First-principles data

Q: What does GGA-PBEsol give for Be₃N₂ (beryllium nitride) [#194] ((0001) in-plane biaxial strain of +2.4%, no out-of-plane cell relaxation) (remark: without LO-TO splitting)?
A: The ω_max(Γ) is 1100 cm⁻¹.

Task: estimate the GGA-PBEsol result for Ti₂GaN [#160].
Answer: average DOS within approximately ±0.2 eV of the Fermi level 0.456 states/eV per atom, Fermi-surface average of vF 3.396 10⁵ m/s, G_VRH 117.8 GPa, VRH Young's modulus 286.9 GPa, elastic tensor component C11 328.2 GPa and elastic tensor component C12 80.99 GPa